Simulation summary

Formula	Space group	System	Theory	Remark	Result	experimental value
cubic Mn-Pt-Ag-Sn compound MnPtAgSn	F-43m, #216	cell parameters taken from MnPtAgGe	DFT-PBEsol	-	N(E) within ~0.2 eV of E_F 0.332 states/eV per atom; average v_F 6.667 10⁵ m/s; spin polarization near the Fermi level -2.06 %; maximum site-projected spin moment 3.525 μB	-
rhombohedral Bi2Se3	-	-	DFT (LDA)	doubtful: the gap is so narrow that the bands may be crossed or inverted	calculated lowest direct band-gap energy E_dir 0.045 eV	band gap 0.29 eV
alpha-Ga4GeO8	-	pressurized to 3 GPa	DFT-PBE	-	electron effective mass 0.26 m_e	-
AgCuAl2	Pmm2	+4.5% uniaxial strain along [001], other dimensions held	DFT-r2SCAN	-	nearest-neighbor distance averaged over all atoms 2.681 Å; smallest first-neighbour distance of silver 2.727 Å; longest center-to-vertex distance in the Ag coordination polyhedron 2.970 Å	-
tetragonal K2ClBr	P4/mmm, #123	cell parameters taken from Tl2ClBr	DFT-PBE	-	nearest-neighbor distance averaged over all atoms 3.424 Å; average K-site bond length (14 nearest neighbors) 3.671 Å	-
cubic Hf3VN4 (hafnium vanadium nitride)	Pm-3m, #221	-	DFT-PBEsol	doubtful	mass per unit volume 12.40 g/cm3; nearest-neighbor distance averaged over all atoms 2.207 Å; length of lattice vector a 4.415 Å; average V-site bond length (6 nearest neighbors) 2.207 Å	-
cubic Mn-Ni-Pd compound Mn4Ni3Pd	Im-3m, #229	-	DFT-r2SCAN	-	net magnetization 0.06 μB per atom	-
orthorhombic CsAlSTe	Pmm2, #25	-	DFT-PBEsol	-	heat of formation -0.81 eV/atom	-
rhombohedral NaLiNb2O6 (sodium lithium niobium oxide)	R3, #146	-	DFT-PBEsol	-	volume 11.4 Å³/atom	-
tetragonal Sr2SbVO6	P4/mmm, #123	-	DFT-PBEsol	-	N(E) within ~0.2 eV of E_F 0.248 states/eV per atom; spin polarization near the Fermi level 71.00 %; maximum site-projected spin moment 1.383 μB	-
Ca2TiRuO6	I4/m	-	PBE+rVV10L	-	N(E) within ~0.2 eV of E_F 0.248 states/eV per atom; spin polarization near the Fermi level -93.47 %; maximum site-projected spin moment 1.384 μB	-
monoclinic PtNiGeSi	Pm, #6	-	DFT-PBE	-	heat of formation -0.37 eV/atom	-